Calculations on SiTeZr (P4/nmm, no. 129) with the bands' velocities (r2SCAN, with PBEsol's spin-orbit correction) yield an unscreened plasma frequency (r2SCAN, spin-orbit corrected where applicable) of 2.94 eV.

With the bands' velocities (r2SCAN, with PBEsol's spin-orbit correction), we obtain for the Zr-Ir compound Zr4Ir (I4/m, no. 87) an unscreened plasma frequency (r2SCAN, spin-orbit corrected where applicable) of 4.02 eV.

Calculations on Hf3InN (hafnium indium nitride) (Cmcm, no. 63) with the bands' velocities (r2SCAN, with PBEsol's spin-orbit correction) yield an unscreened plasma frequency (r2SCAN, spin-orbit corrected where applicable) of 3.68 eV.

Calculations on the Pd-Pt-Ag compound Pd2PtAg (R-3m, no. 166) (spin-orbit: if heavy) with the bands' velocities (r2SCAN, with PBEsol's spin-orbit correction) yield an unscreened plasma frequency (r2SCAN, spin-orbit corrected where applicable) of 5.72 eV.

With the bands' velocities (r2SCAN, with PBEsol's spin-orbit correction), we obtain for La3HgO2 (lanthanum mercury oxide) (Immm, no. 71) an unscreened plasma frequency (r2SCAN, spin-orbit corrected where applicable) of 3.18 eV.

Calculations on the Pt-Au compound Pt5Au4 (I4/mmm, no. 139) with the bands' velocities (r2SCAN, with PBEsol's spin-orbit correction) yield an unscreened plasma frequency (r2SCAN, spin-orbit corrected where applicable) of 4.85 eV.

Calculations on Zr2SbO2 (I4/mmm) with the bands' velocities (r2SCAN, with PBEsol's spin-orbit correction) yield an unscreened plasma frequency (r2SCAN, spin-orbit corrected where applicable) of 2.89 eV.

With the bands' velocities (r2SCAN, with PBEsol's spin-orbit correction), we obtain for HfZr3N4 (hafnium zirconium nitride) (P-6m2, no. 187) (spin-orbit: if heavy) an unscreened plasma frequency (r2SCAN, spin-orbit corrected where applicable) of 2.80 eV.

Calculations on the Hf-Co-Al compound Hf6CoAl2 (P-62m, no. 189) with the bands' velocities (r2SCAN, with PBEsol's spin-orbit correction) yield an unscreened plasma frequency (r2SCAN, spin-orbit corrected where applicable) of 3.46 eV.

With the bands' velocities (r2SCAN, with PBEsol's spin-orbit correction), we obtain for Hf2MoSi2 (hafnium molybdenum silicide) (P4/mbm, no. 127) an unscreened plasma frequency (r2SCAN, spin-orbit corrected where applicable) of 2.33 eV.

With the bands' velocities (r2SCAN, with PBEsol's spin-orbit correction), we obtain for YPtGe (yttrium platinum germanide) (Pnma, no. 62) an unscreened plasma frequency (r2SCAN, spin-orbit corrected where applicable) of 3.82 eV.

With the bands' velocities (r2SCAN, with PBEsol's spin-orbit correction), we obtain for Hf2AlN MAX phase (P63/mmc) (spin-orbit: if heavy) an unscreened plasma frequency (r2SCAN, spin-orbit corrected where applicable) of 4.26 eV.

With the bands' velocities (r2SCAN, with PBEsol's spin-orbit correction), we obtain for the Nb-Au compound Nb3Au2 (I4/mmm, no. 139) an unscreened plasma frequency (r2SCAN, spin-orbit corrected where applicable) of 4.14 eV.

Calculations on Zr12Tl3Sn (Im-3m) (spin-orbit: if heavy) with the bands' velocities (r2SCAN, with PBEsol's spin-orbit correction) yield an unscreened plasma frequency (r2SCAN, spin-orbit corrected where applicable) of 3.45 eV.

With the bands' velocities (r2SCAN, with PBEsol's spin-orbit correction), we obtain for IrB3 (iridium boride) (P6_3/mmc, no. 194) an unscreened plasma frequency (r2SCAN, spin-orbit corrected where applicable) of 6.63 eV.

With the bands' velocities (r2SCAN, with PBEsol's spin-orbit correction), we obtain for TaNbC2 (tantalum niobium carbide) (R-3m, no. 166) (spin-orbit: if heavy) an unscreened plasma frequency (r2SCAN, spin-orbit corrected where applicable) of 7.24 eV.

Calculations on the Th-Ga-Al compound Th2Ga4Al3 (Cmce, no. 64) with the bands' velocities (r2SCAN, with PBEsol's spin-orbit correction) yield an unscreened plasma frequency (r2SCAN, spin-orbit corrected where applicable) of 3.74 eV.

Calculations on GeTe2Y3 (Immm, no. 71) with the bands' velocities (r2SCAN, with PBEsol's spin-orbit correction) yield an unscreened plasma frequency (r2SCAN, spin-orbit corrected where applicable) of 3.66 eV.

With the bands' velocities (r2SCAN, with PBEsol's spin-orbit correction), we obtain for the Zr-Be-Hg compound Zr2Be2Hg (P4/mbm, no. 127) an unscreened plasma frequency (r2SCAN, spin-orbit corrected where applicable) of 1.83 eV.

Calculations on Ta2NbB2 (tantalum niobium boride) (P4/mbm, no. 127) with the bands' velocities (r2SCAN, with PBEsol's spin-orbit correction) yield an unscreened plasma frequency (r2SCAN, spin-orbit corrected where applicable) of 4.61 eV.

With the bands' velocities (r2SCAN, with PBEsol's spin-orbit correction), we obtain for Hf5Al2C3 (hafnium aluminum carbide) (R-3m, no. 166) an unscreened plasma frequency (r2SCAN, spin-orbit corrected where applicable) of 3.76 eV.

With the bands' velocities (r2SCAN, with PBEsol's spin-orbit correction), we obtain for NaHf4N5 (Immm) an unscreened plasma frequency (r2SCAN, spin-orbit corrected where applicable) of 4.50 eV.

With the bands' velocities (r2SCAN, with PBEsol's spin-orbit correction), we obtain for D024 HfPt3 (P6_3/mmc, no. 194) an unscreened plasma frequency (r2SCAN, spin-orbit corrected where applicable) of 1.70 eV.

With the bands' velocities (r2SCAN, with PBEsol's spin-orbit correction), we obtain for Ti4TaC4 (titanium tantalum carbide) (C2/m, no. 12) (spin-orbit: if heavy) an unscreened plasma frequency (r2SCAN, spin-orbit corrected where applicable) of 3.19 eV.